Calculated properties

α-cristobalite SiO$_2$(101) bearing 2.4 OSiMe3 groups and 2.4 OH groups per nm², reaction O-H* + AlMe3 → O-AlMe2* + CH4 (first ligand exchange), computational cell spanning 1.63 nm^2 by HSE06-D3(BJ)//r2SCAN+rVV10 (remark: not checked against measurements) -> pre-reaction adsorption energy (negative = energetically favorable) -0.95 eV, net energy change from isolated reactants to isolated products -2.15 eV, energy change on going from infinitely separated reactants to surface-bound products, before any desorb -1.96 eV